Computed values

[r2SCAN + spin-orbit coupling] FeMnSi2 (P4/mmm): magnetic anisotropy constant = -0.036 MJ/m³, magnetic anisotropy energy = -0.0093 meV per magnetic atom, spin magnetisation = 0.19 T
[r2SCAN + spin-orbit coupling] Ni5Rh4Ru (C2/m): magnetic anisotropy constant = 1.15 MJ/m³, magnetic anisotropy energy = 0.088 meV per magnetic atom, magnetic anisotropy field = 4.1 T, magnetic hardness parameter = 1.70, bound on the energy product = 99 kJ/m³, spin magnetisation = 0.70 T
[r2SCAN + spin-orbit coupling] Co5Pt (Amm2): magnetic anisotropy constant = 4.01 MJ/m³, magnetic anisotropy energy = 0.35 meV per magnetic atom, magnetic anisotropy field = 6.3 T, magnetic hardness parameter = 1.40, bound on the energy product = 514 kJ/m³, spin magnetisation = 1.61 T
[r2SCAN + spin-orbit coupling] Fe3Rh4Sn (P4/mmm): magnetic anisotropy constant = -1.22 MJ/m³, magnetic anisotropy energy = -0.29 meV per magnetic atom, spin magnetisation = 0.40 T
[r2SCAN + spin-orbit coupling] FeRb4S4 (P4_2/nmc): magnetic anisotropy constant = 0.34 MJ/m³, magnetic anisotropy energy = 0.60 meV per magnetic atom, spin magnetisation = 0.17 T
[r2SCAN + spin-orbit coupling] Al3MnRh4 (I4/mmm): magnetic anisotropy constant = -0.21 MJ/m³, magnetic anisotropy energy = -0.14 meV per magnetic atom, spin magnetisation = 0.50 T
[r2SCAN + spin-orbit coupling] CrRh8 (I4/mmm): magnetic anisotropy constant = -0.62 MJ/m³, magnetic anisotropy energy = -0.47 meV per magnetic atom
[r2SCAN + spin-orbit coupling] BeMnRbS3 (Cmcm): magnetic anisotropy constant = 0.28 MJ/m³, magnetic anisotropy energy = 0.22 meV per magnetic atom